DFT results

[ωB97X-D3(BJ)] gaseous SeMe(NHtBu)⁻, doublet, in loosely held pieces, anion of: (tert-butylamido)(methyl)selenium (remark: the ion is at best metastable): zero-point energy = 4.686 eV
[ωB97X-D3(BJ)] gaseous LaCl2(NEt2)⁻, doublet, anion of: dichloro(diethylamido)lanthanum: zero-point energy = 3.790 eV
[ωB97X-D3(BJ)] gaseous Hf(NMe2)3(SMe), name: tris(dimethylamido)(methanethiolato)hafnium: zero-point energy = 7.751 eV
[ωB97X-D3(BJ)] gaseous Hf(OMe)4(SMe2), name: (dimethyl sulfide)tetramethoxohafnium: zero-point energy = 6.642 eV
[ωB97X-D3(BJ)] gaseous SiCl3(iPr-amd)⁻, doublet, anion of: trichloro(N,N'-diisopropylacetamidinato)silane: zero-point energy = 6.804 eV
[ωB97X-D3(BJ)] gaseous Cu(acac)(C2Me2), name: (acetylacetonato)(2-butyne)copper: zero-point energy = 5.441 eV
[ωB97X-D3(BJ)] gaseous Ti(MeCp)H3⁻, doublet, anion of: trihydrido(methylcyclopentadienyl)titanium: zero-point energy = 3.463 eV
[ωB97X-D3(BJ)] gaseous Hf(SiH3)(NMe2)3⁺, doublet, cation of: tris(dimethylamido)(silyl)hafnium: zero-point energy = 7.426 eV